Calculated properties

At the GGA-PBEsol level, the Ag4CuZn5 (110) surface (#123) (8.4 Å film) shows a surface energy of 1.14 J/m². At the GGA-PBEsol level, the Ti8Nb (001) surface (#139) (4.0 Å film) shows a surface energy of 1.68 J/m². At the r2SCAN+rVV10 level, the (010) surface of V2CuGa (P21/m) (7.8 Å film) shows a surface energy of 2.37 J/m². At the r2SCAN meta-GGA level, the (100) surface of UOSe (P4/nmm) (3.8 Å film) (remark: doubtful: it includes the strain energy of another functional's geometry) shows a surface energy of 0.35 J/m². According to GGA-PBEsol, the (110) surface of Ti3TaRu2 (P4/mmm) (8.6 Å film) has a surface energy of 2.56 J/m². According to GGA-PBEsol, the SrPt2CuSi2 (10-10) surface (#164) (14.4 Å film) has a surface energy of 1.75 J/m². According to GGA-PBEsol, the KInSbH (11-20) surface (#160) (13.6 Å film) has a surface energy of 0.39 J/m². At the GGA-PBEsol level, the (001) surface of BaIrP (Cmce) (7.7 Å film) shows a surface energy of 1.43 J/m². At the HISS+SOC level, the MgLa2N2 (100) surface (#139) (9.3 Å film) (remark: doubtful: it includes the strain energy of another functional's geometry) shows a surface energy of 1.21 J/m². At the r2SCAN meta-GGA level, the La4YGa5 (101) surface (#123) (10.8 Å film) shows a surface energy of 1.19 J/m². According to r2SCAN meta-GGA, the Ni2AgAl3 (110) surface (#123) (4.1 Å film) has a surface energy of 1.48 J/m². At the GGA-PBEsol level, the (110) surface of Ta5Pt (C2/m) (12.7 Å film) shows a surface energy of 2.98 J/m². According to r2SCAN meta-GGA, the NbIrB3 (001) surface (#63) (4.7 Å film) has a surface energy of 2.70 J/m². At the r2SCAN+rVV10 level, the LaNiCuGa (11-20) surface (#160) (8.4 Å film) shows a surface energy of 1.47 J/m². According to r2SCAN meta-GGA, the Ag9Cu (110) surface (#47) (9.3 Å film) has a surface energy of 0.97 J/m². At the HSE06 hybrid DFT level, the MgLa3Pt2AuIn2 (110) surface (#38) (8.0 Å film) (remark: doubtful: it includes the strain energy of another functional's geometry) shows a surface energy of 1.06 J/m².